Calculated properties

Crystal & Space group & System & Method & Remark & γ_surf [J m-2] \\
\hline
tetragonal MoGeSi & P4/nmm & (100) surface plane, slab thickness = 8.5 Å & LDA & doubtful: it includes the strain energy of another functional's geometry & 2.35 \\
hexagonal YH₂Cl & P6/mmm & (112̄0) surface plane, slab thickness = 15.2 Å & PBEsol & - & 0.58 \\